Computed values

Formula, System, Method, Remark, Quadrupole coupling C_Q of ¹⁷O [MHz], Field-gradient asymmetry η
amorphous InGaZnO4 of low density (5.53 g/cm³), "O atom (neighbours Ga at 1.87 Å (which has 4 O), In at 2.15 Å (5 O), In at 2.19 Å (5 O); 2.86 Å from the defect) at an O vacancy (charge 0; the missing O was bonded to 3 In; nearest metals In at 1.8 Å, In at 2.3 Å, In at 2.3 Å, Ga at 3.6 Å and Zn at 3.6 Å)", LAK on r2SCAN geometries, "such values missed their lab check; a learned potential made the glass; the sign means little, as η is near 1", -3.88, 0.86
"amorphous mixed oxide of indium, gallium and zinc in the atomic proportions 2:1:1", "O atom (bonded to 3 In and 1 Ga at 1.89 to 2.24 Å), defect-free, quenched sample 5", DFT-r2SCAN, such values missed their lab check; a learned potential made the glass, -3.31, 0.10